Relaxed structures from a DFT study of Ga on Si's site at the Si core of the 30° Shockley partial in SiC (F-43m)

They can include metastable forms and reference structures, such as a clean host or a free molecule. Learned potentials proposed many of the starting structures, and made any amorphous part.

The defect in the dipole's cell (C288GaSi287, charge -1), relaxed in r2SCAN:
576
Lattice="16.4965 -15.1155 0.7512 15.6266 15.1155 -0.6638 0 0 12.3218" pbc="T T T"
C 9.608 7.228 -0.272
Si 20.345 5.343 -0.162
C 20.32 7.226 -0.173
Si 11.405 7.853 -0.189
Si 22.09 7.867 -0.231
C 11.425 9.745 -0.168
C 16.845 2.196 -0.058
Si 13.272 2.824 -0.091
Si 18.611 2.829 -0.08
C 13.222 4.71 -0.142
C 18.57 4.714 -0.124
Si 15.005 5.336 -0.121
C 14.987 7.223 -0.132
Si 16.768 7.849 -0.128
C 16.771 9.736 -0.103
Si 13.22 10.37 -0.107
Si 18.549 10.361 -0.123
C 18.569 12.247 -0.071
Si 11.667 0.3 0.041
Si 16.934 0.311 0.031
C 13.27 12.26 -0.037
Si 15.067 12.898 -0.018
C 9.973 -0.362 0.115
Si 9.987 -2.252 0.229
Si 20.635 -2.184 0.181
C 22.52 -5.334 0.318
C 24.324 -2.763 0.334
C 6.459 -5.383 0.449
Si 8.251 -4.814 0.366
Si 24.316 -4.679 0.388
C 8.272 -2.992 0.359
Si 4.705 -2.233 0.547
Si 26.156 -2.176 0.653
C 4.735 -0.336 0.658
Si 3.048 0.319 0.744
C 31.686 -0.322 0.843
Si 29.929 0.317 0.896
C 3.238 2.211 0.914
C 26.318 -0.305 0.951
Si 5.058 2.821 0.974
Si 26.525 2.884 1.123
C 5.099 4.714 1.058
C 24.803 2.301 1.163
C 26.545 4.765 1.169
Si 6.904 5.32 1.19
Si 8.709 7.873 1.241
C 7.368 -0.5 1.259
C 8.785 2.146 1.317
C 10.525 4.701 1.329
Si 22.999 5.401 1.295
C 22.976 7.275 1.285
Si 10.565 2.809 1.384
Si 21.266 2.833 1.415
C 15.902 4.71 1.427
C 21.236 4.726 1.367
Si 12.314 5.333 1.382
Si 17.68 5.337 1.417
C 12.305 7.224 1.366
C 17.657 7.223 1.408
Si 19.435 7.848 1.38
Si 14.093 7.851 1.406
C 14.106 9.74 1.433
C 19.43 9.731 1.399
Si 15.893 10.368 1.448
C 23.091 -0.31 1.495
C 14.178 2.195 1.473
C 19.496 2.204 1.456
Si 15.95 2.824 1.473
C 15.934 12.259 1.509
Si 17.72 12.894 1.497
C 12.523 -0.325 1.619
C 17.839 -0.32 1.583
Si 9.001 0.269 1.571
Si 14.279 0.309 1.583
Si 19.597 0.321 1.553
Si 24.739 0.534 1.584
C 14.405 -12.903 1.692
Si 16.184 -12.273 1.672
C 16.232 -10.382 1.731
Si 18.017 -9.755 1.742
Si 16.219 -4.72 1.738
C 16.171 -2.835 1.688
Si 12.608 -2.21 1.706
Si 17.941 -2.204 1.684
Si 12.685 -9.74 1.78
C 12.692 -7.856 1.797
C 18.032 -7.865 1.765
Si 14.463 -7.233 1.765
Si 19.819 -7.238 1.8
C 14.446 -5.347 1.752
C 19.811 -5.348 1.781
Si 10.887 -4.733 1.816
Si 21.598 -4.711 1.829
C 10.854 -2.85 1.78
C 21.557 -2.825 1.764
Si 7.358 -2.302 1.84
Si 23.336 -2.153 1.786
C 23.416 -7.886 1.919
Si 9.134 -7.245 1.898
C 9.124 -5.373 1.908
C 25.221 -5.333 1.965
Si 5.576 -4.762 2.008
C 5.588 -2.889 2.036
Si 27.027 -4.729 2.113
Si 5.797 0.274 2.114
C 27.07 -2.843 2.189
Si 28.884 -2.216 2.263
C 2.191 -0.326 2.277
Si 0.443 0.315 2.327
C 29.034 -0.324 2.415
Si 27.293 0.319 2.503
C 5.989 2.154 2.505
C 27.378 2.219 2.645
Si 25.652 5.399 2.733
Si 7.816 2.745 2.78
Ga 23.883 2.962 2.814
C 7.813 4.664 2.767
C 23.88 4.916 2.818
Si 9.607 5.321 2.841
C 9.608 7.227 2.809
C 22.062 2.177 2.95
C 13.219 4.706 2.939
Si 20.348 5.344 2.914
C 14.987 7.223 2.949
C 20.324 7.231 2.908
Si 11.405 7.853 2.893
Si 22.096 7.87 2.852
C 11.422 9.747 2.915
Si 22.204 0.332 3.041
C 11.481 2.184 2.967
C 16.85 2.197 3.025
Si 13.265 2.818 2.992
Si 18.617 2.828 3
C 18.573 4.715 2.956
Si 15.004 5.334 2.96
Si 16.77 7.85 2.953
C 16.778 9.74 2.977
Si 13.217 10.371 2.975
Si 18.559 10.366 2.957
C 13.261 12.261 3.047
C 18.601 12.259 3.007
C 15.189 -0.321 3.128
C 20.47 -0.332 3.12
Si 11.584 0.302 3.134
Si 16.943 0.311 3.11
Si 15.057 12.897 3.064
C 17.062 -12.905 3.201
Si 18.856 -12.275 3.212
C 13.511 -2.838 3.245
C 18.847 -2.841 3.249
Si 15.271 -2.205 3.216
C 9.79 -0.342 3.216
Si 13.523 -12.27 3.252
C 13.567 -10.378 3.303
C 18.906 -10.384 3.283
Si 15.343 -9.752 3.281
Si 20.701 -9.762 3.339
C 15.354 -7.863 3.302
Si 11.804 -7.229 3.349
Si 17.133 -7.237 3.302
C 11.79 -5.35 3.341
C 17.118 -5.35 3.288
Si 13.553 -4.721 3.294
Si 18.898 -4.723 3.304
Si 9.943 -2.219 3.314
Si 20.622 -2.2 3.264
C 20.721 -7.866 3.355
C 10.044 -7.846 3.409
Si 22.516 -7.238 3.431
C 22.522 -5.331 3.398
C 24.333 -2.754 3.41
C 6.454 -5.368 3.534
Si 8.217 -4.734 3.453
Si 24.319 -4.676 3.467
C 8.178 -2.814 3.452
Si 4.767 -2.242 3.623
Si 26.184 -2.188 3.731
C 4.948 -0.348 3.714
Si 3.147 0.303 3.806
C 31.658 -0.323 3.93
C 26.429 -0.335 4.046
Si 29.907 0.317 3.986
Si 24.781 0.531 3.958
C 3.262 2.199 3.987
Si 5.073 2.81 4.047
C 5.105 4.709 4.131
Si 26.53 2.892 4.231
C 26.55 4.769 4.25
Si 6.906 5.319 4.266
Si 8.708 7.874 4.321
C 8.75 2.127 4.417
C 24.828 2.29 4.431
C 10.517 4.692 4.412
C 21.235 4.727 4.445
Si 22.998 5.402 4.365
C 12.303 7.22 4.446
C 22.975 7.276 4.386
Si 10.552 2.796 4.472
Si 21.257 2.834 4.478
C 15.903 4.709 4.507
Si 12.311 5.328 4.463
Si 17.68 5.337 4.496
C 17.657 7.222 4.488
Si 14.093 7.849 4.486
Si 19.434 7.847 4.46
C 14.107 9.739 4.511
C 19.428 9.729 4.483
Si 15.894 10.368 4.526
C 23.193 -0.28 4.59
Si 14.283 0.308 4.645
Si 19.585 0.318 4.64
C 14.18 2.194 4.551
C 19.493 2.203 4.556
Si 15.952 2.824 4.553
C 15.936 12.258 4.583
Si 17.723 12.895 4.568
C 12.531 -0.327 4.667
C 17.831 -0.322 4.669
C 14.399 -12.903 4.773
Si 16.18 -12.271 4.752
C 16.23 -10.381 4.811
Si 18.015 -9.752 4.823
C 18.032 -7.862 4.846
Si 14.464 -7.233 4.848
C 14.445 -5.347 4.836
Si 16.218 -4.721 4.821
C 10.855 -2.856 4.836
C 16.169 -2.836 4.772
C 21.571 -2.814 4.843
Si 12.609 -2.213 4.773
Si 17.937 -2.205 4.766
Si 8.928 0.262 4.823
Si 12.688 -9.739 4.86
C 12.693 -7.854 4.88
Si 19.82 -7.235 4.881
C 19.814 -5.344 4.862
Si 10.888 -4.737 4.882
Si 21.604 -4.704 4.909
Si 23.362 -2.137 4.868
C 23.416 -7.887 4.998
Si 9.134 -7.248 4.956
C 9.125 -5.377 4.955
C 25.219 -5.332 5.046
Si 5.572 -4.767 5.101
Si 7.336 -2.295 5.102
Si 27.025 -4.728 5.199
C 5.576 -2.898 5.15
C 27.063 -2.84 5.284
C 2.204 -0.323 5.321
Si 28.877 -2.21 5.351
Si 0.451 0.315 5.383
Si 5.72 0.292 5.367
C 29.01 -0.317 5.519
Si 27.25 0.339 5.6
C 5.957 2.179 5.603
C 7.34 -0.488 5.682
C 27.401 2.23 5.738
C 7.808 4.673 5.848
Si 25.652 5.382 5.807
Si 7.797 2.76 5.871
Si 23.905 2.894 5.894
C 23.879 4.776 5.888
Si 9.605 5.323 5.923
C 9.608 7.229 5.889
Si 22.09 7.866 5.935
C 11.498 2.185 6.045
C 22.158 2.224 6.018
C 13.222 4.709 6.019
C 18.57 4.714 6.038
Si 15.005 5.336 6.04
Si 20.345 5.343 5.99
C 14.987 7.223 6.029
C 20.32 7.226 5.99
Si 16.768 7.849 6.033
Si 11.406 7.853 5.973
C 11.425 9.745 5.994
Si 18.549 10.361 6.038
Si 22.26 0.345 6.097
C 16.845 2.196 6.11
Si 13.272 2.824 6.07
Si 18.611 2.828 6.084
C 16.772 9.736 6.057
Si 13.22 10.37 6.054
C 18.569 12.247 6.09
C 13.27 12.26 6.124
Si 15.068 12.898 6.143
C 15.171 -0.321 6.212
C 20.501 -0.305 6.182
Si 11.667 0.3 6.202
Si 16.934 0.31 6.192
C 17.066 -12.904 6.274
Si 13.535 -12.267 6.339
Si 18.861 -12.276 6.287
C 13.499 -2.836 6.327
C 18.856 -2.831 6.328
Si 15.264 -2.206 6.297
Si 20.633 -2.186 6.338
C 9.973 -0.362 6.276
C 13.571 -10.376 6.385
C 18.908 -10.384 6.358
Si 20.704 -9.766 6.415
Si 15.346 -9.75 6.362
C 15.357 -7.861 6.383
C 20.722 -7.869 6.434
Si 11.795 -7.234 6.429
Si 17.136 -7.234 6.383
C 11.776 -5.351 6.422
C 17.122 -5.347 6.368
Si 13.545 -4.722 6.374
Si 18.903 -4.717 6.384
Si 9.987 -2.252 6.39
C 10.022 -7.853 6.489
Si 22.516 -7.24 6.511
C 22.52 -5.334 6.479
Si 8.251 -4.814 6.527
Si 24.316 -4.678 6.548
C 8.272 -2.992 6.522
C 24.322 -2.761 6.494
C 6.459 -5.383 6.618
Si 4.705 -2.233 6.708
Si 26.15 -2.171 6.813
C 4.736 -0.336 6.819
Si 3.049 0.319 6.905
C 31.687 -0.322 7.005
C 26.306 -0.285 7.114
Si 29.931 0.318 7.056
C 3.239 2.211 7.074
Si 5.059 2.822 7.135
C 5.099 4.714 7.219
Si 26.524 2.891 7.294
C 26.545 4.766 7.329
C 7.368 -0.5 7.421
C 24.751 2.352 7.431
Si 6.904 5.321 7.35
Si 22.996 5.386 7.442
Si 8.709 7.874 7.402
C 8.784 2.146 7.478
Si 10.565 2.809 7.545
C 10.525 4.701 7.49
C 21.234 4.729 7.526
Si 12.314 5.333 7.543
C 12.305 7.223 7.526
C 22.981 7.258 7.456
Si 19.433 7.849 7.54
C 14.177 2.194 7.635
C 19.513 2.205 7.627
Si 15.949 2.824 7.636
Si 21.274 2.844 7.559
C 15.902 4.71 7.589
Si 17.679 5.338 7.577
C 17.656 7.223 7.569
Si 14.093 7.851 7.566
C 14.107 9.74 7.593
C 19.429 9.732 7.56
Si 15.893 10.369 7.608
C 17.843 -0.318 7.745
C 23.088 -0.309 7.651
Si 9 0.269 7.732
Si 14.278 0.309 7.744
Si 19.602 0.321 7.711
C 15.935 12.259 7.67
Si 17.72 12.894 7.657
Si 16.19 -12.272 7.833
C 16.172 -2.834 7.849
Si 17.942 -2.202 7.845
C 12.523 -0.326 7.781
Si 24.728 0.533 7.752
C 14.413 -12.902 7.855
C 16.234 -10.381 7.892
Si 18.018 -9.754 7.903
Si 12.688 -9.739 7.939
C 18.033 -7.863 7.926
Si 14.463 -7.233 7.926
C 14.446 -5.347 7.914
C 19.811 -5.346 7.942
Si 16.219 -4.719 7.899
C 10.854 -2.853 7.942
C 21.557 -2.822 7.925
Si 12.608 -2.211 7.867
Si 23.335 -2.155 7.945
C 12.69 -7.856 7.957
Si 19.82 -7.237 7.961
Si 10.886 -4.736 7.976
Si 21.599 -4.71 7.99
Si 7.357 -2.302 8.002
C 23.416 -7.885 8.08
Si 9.134 -7.25 8.055
C 9.123 -5.378 8.07
C 25.221 -5.331 8.126
Si 5.574 -4.761 8.17
C 5.588 -2.888 8.199
Si 27.027 -4.725 8.273
C 27.068 -2.834 8.349
Si 5.797 0.275 8.275
Si 28.885 -2.215 8.423
C 2.192 -0.326 8.438
Si 0.444 0.315 8.487
C 29.034 -0.322 8.575
Si 27.298 0.325 8.663
C 5.989 2.155 8.666
C 27.385 2.225 8.804
Si 7.816 2.745 8.941
C 7.813 4.664 8.928
Si 25.66 5.383 8.892
Si 23.892 2.952 8.983
C 23.874 4.805 8.975
Si 9.607 5.321 9.002
C 9.609 7.228 8.969
Si 22.094 7.866 9.012
C 11.48 2.183 9.128
C 22.162 2.227 9.103
C 13.219 4.706 9.1
C 18.573 4.716 9.117
Si 15.003 5.335 9.121
Si 20.345 5.347 9.074
C 14.987 7.223 9.109
C 20.322 7.231 9.069
Si 11.405 7.854 9.053
Si 16.769 7.851 9.113
C 11.422 9.749 9.074
C 16.777 9.74 9.137
Si 13.217 10.371 9.135
Si 18.558 10.366 9.118
Si 22.227 0.335 9.203
C 16.854 2.198 9.186
Si 13.264 2.818 9.152
Si 18.62 2.831 9.161
C 13.262 12.262 9.207
C 18.6 12.259 9.168
Si 15.058 12.897 9.225
C 15.19 -0.321 9.289
C 20.486 -0.309 9.281
Si 11.583 0.302 9.295
Si 16.945 0.312 9.271
C 17.067 -12.904 9.362
Si 13.532 -12.267 9.412
Si 18.859 -12.274 9.373
C 18.907 -10.383 9.444
Si 15.346 -9.75 9.441
C 17.121 -5.346 9.449
C 13.51 -2.84 9.406
C 18.854 -2.832 9.41
Si 15.271 -2.206 9.377
Si 20.631 -2.191 9.426
C 9.789 -0.343 9.377
C 13.569 -10.376 9.464
Si 20.702 -9.761 9.5
C 15.355 -7.861 9.462
C 20.722 -7.864 9.516
Si 11.8 -7.237 9.51
Si 17.135 -7.234 9.462
C 11.785 -5.357 9.502
Si 13.551 -4.724 9.455
Si 18.902 -4.718 9.465
Si 9.943 -2.22 9.475
C 10.031 -7.865 9.57
Si 22.517 -7.237 9.592
C 22.523 -5.329 9.559
Si 8.216 -4.737 9.613
Si 24.319 -4.675 9.628
C 8.178 -2.816 9.613
C 24.332 -2.75 9.572
C 6.453 -5.372 9.694
Si 4.766 -2.24 9.784
Si 26.181 -2.183 9.892
C 4.947 -0.347 9.875
Si 3.147 0.304 9.967
C 31.659 -0.323 10.09
Si 29.909 0.318 10.147
Si 24.776 0.531 10.115
C 3.263 2.199 10.149
C 26.424 -0.318 10.206
Si 5.074 2.811 10.209
C 5.105 4.709 10.292
Si 26.539 2.899 10.38
C 26.551 4.771 10.411
Si 6.906 5.319 10.427
C 24.782 2.346 10.484
Si 22.994 5.39 10.538
C 22.98 7.26 10.536
Si 8.709 7.874 10.482
C 8.75 2.127 10.578
Si 10.551 2.796 10.633
C 10.517 4.692 10.572
C 21.232 4.73 10.607
Si 12.311 5.329 10.623
C 12.303 7.221 10.606
C 17.656 7.222 10.649
Si 14.092 7.849 10.646
Si 19.432 7.847 10.621
C 19.427 9.729 10.644
C 14.179 2.194 10.71
C 19.509 2.206 10.707
Si 15.95 2.824 10.712
Si 21.27 2.846 10.651
C 15.902 4.71 10.668
Si 17.679 5.338 10.658
C 14.107 9.739 10.672
Si 15.893 10.368 10.687
C 15.936 12.259 10.744
Si 17.722 12.895 10.729
C 12.53 -0.328 10.828
C 17.836 -0.318 10.83
C 23.199 -0.272 10.758
Si 14.282 0.308 10.805
Si 19.591 0.322 10.804
C 14.405 -12.902 10.931
Si 16.184 -12.271 10.912
C 16.171 -2.834 10.932
Si 12.608 -2.213 10.934
Si 17.94 -2.202 10.928
C 16.231 -10.38 10.972
Si 18.016 -9.751 10.984
Si 12.692 -9.736 11.022
C 12.692 -7.854 11.041
C 18.033 -7.86 11.006
Si 14.464 -7.231 11.008
Si 19.821 -7.233 11.042
C 14.446 -5.347 10.997
C 19.815 -5.341 11.023
Si 10.887 -4.739 11.044
Si 16.219 -4.719 10.982
C 10.855 -2.857 10.996
C 21.575 -2.808 11.005
Si 23.366 -2.136 11.035
Si 8.928 0.262 10.984
Si 9.134 -7.252 11.119
C 9.124 -5.382 11.115
Si 21.605 -4.702 11.071
C 23.417 -7.886 11.159
C 25.22 -5.331 11.206
Si 5.571 -4.766 11.26
C 5.575 -2.897 11.31
Si 7.335 -2.295 11.263
Si 27.025 -4.727 11.358
C 27.064 -2.839 11.441
Si 28.879 -2.21 11.512
C 2.204 -0.323 11.482
Si 0.451 0.315 11.544
Si 5.72 0.292 11.528
C 29.012 -0.318 11.677
C 7.339 -0.488 11.842
Si 27.253 0.335 11.766
C 5.957 2.179 11.765
C 27.398 2.228 11.881
Si 7.797 2.76 12.032
Si 23.905 2.897 12.047
C 7.808 4.673 12.009
Si 25.653 5.383 11.976
C 23.879 4.779 12.052
Si 9.605 5.323 12.084
C 11.498 2.185 12.206
C 22.159 2.227 12.18
C 20.504 -0.303 12.346
Si 22.264 0.349 12.271
C 17.066 -12.904 12.436
Si 18.86 -12.276 12.448
C 15.172 -0.32 12.371
Si 13.534 -12.268 12.492
C 13.57 -10.376 12.545
C 18.908 -10.384 12.519
Si 15.345 -9.75 12.523
C 15.357 -7.861 12.543
Si 17.136 -7.234 12.543
C 17.122 -5.346 12.529
Si 13.546 -4.721 12.536
Si 18.904 -4.716 12.545
C 13.499 -2.836 12.487
C 18.857 -2.83 12.489
Si 15.264 -2.205 12.458
Si 20.704 -9.766 12.576
C 20.722 -7.869 12.595
Si 11.795 -7.233 12.592
C 11.776 -5.35 12.583
C 10.022 -7.852 12.651
Si 22.516 -7.24 12.672
